First-principles data

* Y$_{2}$Pd$_{3}$CuSn$_{4}$ (space group P$\bar{4}$m2, No. 115): r2SCAN atomic volume 21.3 A^3/atom
* RbTlBeCl$_{4}$ (space group P2$_{1}$/m, No. 11): r2SCAN+rVV10 shifted to the HSE06 gap refractive index at 589 nm nearly normal to the bc plane 1.80, n(589 nm) at 3° from c 1.82, refractive index n$_{b}$ at 589 nm 1.82
* Sr$_{2}$MgPd$_{4}$Bi$_{3}$ (space group P$\bar{4}$m2, No. 115): r2SCAN+rVV10 formation energy per atom -0.66 eV/atom
* CeLa2K3Se6 (space group No. 12): r2SCAN+rVV10 shifted to the HSE06 gap long-wavelength index of refraction 2.06, electronic dielectric constant 4.23, refractive index at a wavelength of 589 nm 2.12, static electronic birefringence 0.101, birefringence value (Δn) at λ = 589 nm 0.117, Abbe no. 24
* Sr$_{3}$P$_{2}$S$_{8}$ (space group P$\bar{3}$m1, No. 164): r2SCAN m$_{e}$* (DOS) 0.54 m₀, effective density of states in the conduction band at 300 K 9.9e+18 cm⁻³, energy separation to the next conduction band 0.59 eV, effective hole mass 0.76 m₀, density-of-states mass m$_{d}$* for holes 1.6 m₀, effective density of states in the valence band at 300 K 5e+19 cm⁻³
* Ti$_{5}$Ni$_{4}$In (space group P4/m, No. 83): r2SCAN Ni–Ni nearest-neighbor distance 2.50 Å, nearest-neighbour Ti–Ni distance 2.50 Å, nearest-neighbour Ni–In distance 2.80 Å
* LaC$_{2}$AtO$_{6}$ (space group C2/c, No. 15): r2SCAN m$_{e}$* (DOS) 7.2 m₀, effective density of states in the conduction band at 300 K 4.8e+20 cm⁻³, energy separation to the next conduction band 0.09 eV, effective hole mass 4.5 m₀, density-of-states mass m$_{d}$* for holes 9.5 m₀, effective density of states in the valence band at 300 K 7.4e+20 cm⁻³
* Sr$_{2}$PbMnCl$_{8}$ (space group P2/m, No. 10): r2SCAN+U+rVV10 mean Mn spin magnetic moment including the spin polarization it induces 5 μ_B
* Ta4OTe9I4 (space group C2/c): r2SCAN+rVV10 formation energy per atom -0.58 eV/atom
* BaIrIn (space group P21/c): r2SCAN nearest-neighbour Ir–In distance 2.59 Å, nearest-neighbour Ba–Ir distance 3.09 Å
* Zr$_{2}$Co$_{2}$In (space group Cmmm, No. 65): r2SCAN net magnetic moment μ 0.00 μB/atom
* Rb4BaU3O12 (space group Im-3m): r2SCAN mean Rb Bader volume 24.1 Å³, mean Ba Bader volume 22.5 Å³, mean U Bader volume 14.5 Å³, mean O Bader volume 15.7 Å³